[r2SCAN meta-GGA] NaLiZrSe3 (space group C2/m), -0.8% isotropic strain within the (001) plane: strain-induced change in total energy = 0.886 meV atom⁻¹, avg. in-plane stress (+ = tension) = -0.800 GPa
[PET-OMat-S+D3(BJ) (machine-learned potential)] NaAg2ScCl6 (space group R-3), ε = +2% along [1-100], all other strain components zero: strain-induced change in total energy = 1.358 meV atom⁻¹, uniaxial normal stress (compression negative) = 0.911 GPa
[GGA-PBEsol] In2GaAlP3Sb (space group Cm), ε_biax = +2% in the (001) plane, all other strains zero: strain-induced change in total energy = 8.718 meV atom⁻¹, avg. in-plane stress (+ = tension) = 2.704 GPa
[r2SCAN meta-GGA] CN (space group Pnnm), +0.8% biaxial strain in the (010) plane: strain-induced change in total energy = 2.356 meV atom⁻¹, avg. in-plane stress (+ = tension) = 8.057 GPa
[GGA-PBEsol] AlGa3P2Sb2 (space group C2), -2% isotropic strain within the (100) plane: strain-induced change in total energy = 6.584 meV atom⁻¹, avg. in-plane stress (+ = tension) = -2.250 GPa
[PET-OMat-S (machine-learned potential)] Ru2Al3 (space group I4/mmm), uniaxial strain ε = -1% along [100]: strain-induced change in total energy = 1.003 meV atom⁻¹, uniaxial normal stress (compression negative) = -2.285 GPa
[r2SCAN meta-GGA] Li2AlGaI8 (space group C2), +1.5% uniaxial strain along [001], other dimensions held: strain-induced change in total energy = 0.256 meV atom⁻¹, uniaxial normal stress (compression negative) = 0.128 GPa
[GGA-PBEsol] HgCd4STe4 (space group R3m), +0.8% isotropic strain within the (0001) plane: strain-induced change in total energy = 0.954 meV atom⁻¹, avg. in-plane stress (+ = tension) = 0.590 GPa
[MACE-MPA-0 (machine-learned potential)] SrCaY2Au4Zn4 (space group C2/m), +2.4% isotropic strain within the (001) plane: strain-induced change in total energy = 6.348 meV atom⁻¹, avg. in-plane stress (+ = tension) = 1.826 GPa
[PET-MAD-S 1.6+D3(BJ) (machine-learned potential)] hexagonal WSi2 (space group P6222), -1% biaxial strain in the (10-10) plane: strain-induced change in total energy = 4.163 meV atom⁻¹, avg. in-plane stress (+ = tension) = -5.238 GPa
[GGA-PBEsol] Sc2O2S (space group P-3m1), uniaxial strain ε = -3% along [0001]: strain-induced change in total energy = 7.580 meV atom⁻¹, uniaxial normal stress (compression negative) = -5.908 GPa
[r2SCAN+D3(BJ)-ATM] Ba2BiNbO6 (space group R-3), -2% isotropic strain within the (0001) plane: strain-induced change in total energy = 9.129 meV atom⁻¹, avg. in-plane stress (+ = tension) = -4.610 GPa
[optB88-vdW] In3BN3P (space group P3m1), -1% isotropic strain within the (11-20) plane: strain-induced change in total energy = 2.390 meV atom⁻¹, avg. in-plane stress (+ = tension) = -2.561 GPa
[r2SCAN meta-GGA] GaAl2N3 (space group I-4m2), uniaxial strain ε = -4.5% along [001]: strain-induced change in total energy = 11.72 meV atom⁻¹, uniaxial normal stress (compression negative) = -7.048 GPa
[PET-MAD-S 1.6 (machine-learned potential)] CuO (space group P42/mmc), +1.5% isotropic strain within the (100) plane: strain-induced change in total energy = 5.061 meV atom⁻¹, avg. in-plane stress (+ = tension) = 5.021 GPa
[r2SCAN+rVV10] α-PbO (space group P4/nmm), +1.5% isotropic strain within the (110) plane: strain-induced change in total energy = 2.609 meV atom⁻¹, avg. in-plane stress (+ = tension) = 1.361 GPa